DFT results

compound	space group	case	method	remark	ΔE$_{sub}$ [eV]
TaMo$_3$CN$_3$	P3m1, No. 156	silicon dopant on a carbon site, substitution level 1/4	PET-OMAD-S (machine-learned potential)	-	2.9
Ga2Al3BAs6	Cm	Zn substituting for Al (site 3 of 3), 1 in 18	optPBE-vdW	doubtful: it includes the strain energy of another functional's geometry	1.0